Compound, Symmetry, Case, Theory, Remark, Specific surface energy [J/m²], observed
Al₂Ag₂La(100) surface, "P4/nmm, no. 129", 11.0 Å film, GAM, doubtful: it includes the strain energy of another functional's geometry, 1.06, -
Ga₃MnCa₃Ge₂(10-10) surface, "P-62m, no. 189", 18.1 Å film, DFT-r2SCAN, -, 1.01, -
Au6Cu5In, P2/m, "(001) surface, 6.6 Å film", DFT-r2SCAN, -, 1.24, -
Pd₃CoFe₂(110) surface, "P4/mmm, no. 123", 7.5 Å film, DFT-PBEsol, -, 2.16, -
Ga₂V₆C(101) surface, "I4/mmm, no. 139", 13.2 Å film, SG4, doubtful: it includes the strain energy of another functional's geometry, 2.61, -
MoSc₂O₆(001) surface, "P4₂/mnm, no. 136", 9.3 Å film, DFT-PBEsol, -, 1.27, -
HfGa2-type Al₂Ti(001) surface, -, 6.0 Å film, DFT-r2SCAN, -, 1.72, -
SnPb₃Se₂Te₂(010) surface, "Cm, no. 8", 6.6 Å film, DFT-PBEsol, -, 0.46, -
Ba8CuGa2, C2/m, "(001) surface, 15.0 Å film", DFT-PBEsol, -, 0.48, -
zinc telluride(110) surface, -, 17.1 Å film, LAK, doubtful: it includes the strain energy of another functional's geometry, 0.31, "surface energy 0.56 J/m² ((110) face, fracture energy, fracture experiments)"
Ag₂Pd(001) surface, "I4/mmm, no. 139", 17.8 Å film, DFT-r2SCAN, -, 1.05, -
BaMgPtGe2, I-4m2, "(100) surface, 8.8 Å film", HSE03, doubtful: it includes the strain energy of another functional's geometry, 0.79, -
ZnCsI₃(110) surface, "C2/m, no. 12", 8.2 Å film, DFT-r2SCAN, -, 0.09, -
SrBa(110) surface, "Fd-3m, no. 227", 10.1 Å film, MACE-MPA-0 (machine-learned potential), -, 0.26, -
Ti₂Sc₂Ge₂N(100) surface, "I4/mmm, no. 139", 10.0 Å film, vdW-DF2, doubtful: it includes the strain energy of another functional's geometry, 1.33, -
Cu₂I₃(010) surface, "Cc, no. 9", 12.3 Å film, DFT-PBEsol, -, 0.17, -
IrCoGa2, P4/mmm, "(110) surface, 8.3 Å film", PET-OMat-S (machine-learned potential), -, 1.23, -
Ni₃Ti₂(001) surface, "Cmcm, no. 63", 8.5 Å film, MACE-MPA-0 (machine-learned potential), -, 1.69, -
ZnKP(11-20) surface, "P6₃/mmc, no. 194", 6.1 Å film, rVV10, -, 0.67, -
CuAg₄(001) surface, "C2/c, no. 15", 4.6 Å film, DFT-r2SCAN, -, 0.95, -
AgNO3, P21212, "(001) surface, 10.2 Å film", DFT-HSE06, -, 0.16, -
CdSiN₂(010) surface, "Pna2₁, no. 33", 10.0 Å film, DFT-r2SCAN, -, 1.92, -
Zn₂Au₂CaSr(11-20) surface, "P-3m1, no. 164", 9.0 Å film, DFT-r2SCAN, -, 0.83, -
Zn₂CdO₃(100) surface, "I-4m2, no. 119", 5.0 Å film, DFT-HSE06, -, 0.94, -
Ti₂HfC(100) surface, "Cmmm, no. 65", 4.6 Å film, DFT-HSE06, doubtful: it includes the strain energy of another functional's geometry, 1.93, -
PtK₂H₄(100) surface, "P4₂/mnm, no. 136", 8.3 Å film, MS2, doubtful: it includes the strain energy of another functional's geometry, 0.23, -
GaRuMg(100) surface, "Amm2, no. 38", 14.7 Å film, DFT-r2SCAN, -, 1.37, -
La₆P₅S(010) surface, "C2/m, no. 12", 6.3 Å film, HSE03, doubtful: it includes the strain energy of another functional's geometry, 1.48, -
indium phosphide(110) surface, -, 6.2 Å film, DFT-HSE06, -, 0.73, "surface energy 0.86 J/m² ((110) face, fracture surface energy)"
Al₃TiZr₂(10-10) surface, "P6₃/mmc, no. 194", 9.3 Å film, r²SCAN+SOC, doubtful: it includes the strain energy of another functional's geometry, 1.72, -
lithium indium diselenide(10-10) surface, "R-3m, no. 166", 6.7 Å film, DFT (LDA), doubtful: it includes the strain energy of another functional's geometry, 0.56, -
SnInBr₃(10-10) surface, "R-3, no. 148", 4.5 Å film, PET-OMAD-S (machine-learned potential), -, 0.09, -